Q: What does r²SCAN+rVV10 give for tetragonal Rb₂KCu₂Cl₇ (rubidium potassium copper chloride) in I4/mmm?
A: The shortest Cu–Cl distance is 2.38 Å, the shortest Rb–Cl distance is 3.26 Å and the shortest K–Cl distance is 3.32 Å.

Task: estimate the r²SCAN result for Ti2NbV2B6 in Cmmm.
Answer: shortest B–B bond length 1.79 Å, shortest V–B distance 2.24 Å, shortest Ti–B distance 2.32 Å and shortest Nb–B distance 2.39 Å

Task: estimate the r²SCAN result for orthorhombic ScHf₂Cu₄Si₄ (scandium hafnium copper silicide) in Immm.
Answer: shortest Cu–Si distance 2.34 Å, shortest Sc–Si distance 2.78 Å and shortest Hf–Si distance 2.80 Å

Q: What does r²SCAN give for monoclinic Ag₃Zn₄Al₂ intermetallic in C2/m?
A: The shortest Ag–Al distance is 2.69 Å, the shortest Zn–Zn bond length is 2.71 Å and the shortest Ag–Zn distance is 2.75 Å.

Q: What does r²SCAN give for tetragonal La₂Pt₄Al₃Ge (lanthanum platinum aluminum germanide) in P4̄m2?
A: The shortest Pt–Al distance is 2.51 Å, the shortest Pt–Ge distance is 2.55 Å and the shortest La–Pt distance is 3.32 Å.

Q: What does r²SCAN give for orthorhombic GdSi (gadolinium silicide) in Pnma?
A: The shortest Si–Si bond length is 2.48 Å and the shortest Gd–Si distance is 2.99 Å.

Q: What does r²SCAN give for TiP3TeO12 in R3c?
A: The shortest P–O distance is 1.51 Å, the shortest Ti–O distance is 1.91 Å and the shortest Te–O distance is 1.99 Å.

Task: estimate the r²SCAN+rVV10 result for monoclinic CaSn₅Se₆ (calcium tin selenide) in C2/m.
Answer: shortest Sn–Se distance 2.95 Å and shortest Ca–Se distance 2.96 Å

Q: What does r²SCAN+rVV10 give for monoclinic C₁₁H₁₉NO in P2₁?
A: The shortest H–O distance is 1.00 Å, the shortest H–N distance is 1.01 Å, the shortest C–H distance is 1.08 Å, the shortest C–C bond length is 1.33 Å and the shortest C–O distance is 1.43 Å.

Task: estimate the r²SCAN result for monoclinic Ag₆FS₂ in C2/m.
Answer: shortest Ag–F distance 2.50 Å and shortest Ag–S distance 2.63 Å

Q: What does r²SCAN+rVV10 give for monoclinic BiBr₆HRb₂ in Cm?
A: The shortest H–Br distance is 1.60 Å, the shortest Bi–Br distance is 2.70 Å and the shortest Rb–Br distance is 3.51 Å.

Task: estimate the r²SCAN result for tetragonal LaRh₄Zn₈ intermetallic in I4/mmm.
Answer: shortest Rh–Zn distance 2.56 Å, shortest Zn–Zn bond length 2.63 Å and shortest La–Zn distance 2.95 Å

Q: What does r²SCAN+U give for monoclinic Mg₂FeO₃ (magnesium iron oxide) in Cm?
A: The shortest Mg–O distance is 2.07 Å and the shortest Fe–O distance is 2.10 Å.

Q: What does r²SCAN give for orthorhombic RhAuGa₄ intermetallic in Imma?
A: The shortest Rh–Ga distance is 2.51 Å and the shortest Au–Ga distance is 2.65 Å.

Q: What does r²SCAN give for scheelite F₄LiY?
A: The shortest Li–F distance is 1.89 Å and the shortest Y–F distance is 2.25 Å.

Q: What does r²SCAN give for tetragonal Cs₂BaNpF₈ (cesium barium neptunium fluoride) in I4̄m2?
A: The shortest Np–F distance is 2.29 Å, the shortest Ba–F distance is 2.73 Å and the shortest Cs–F distance is 2.90 Å.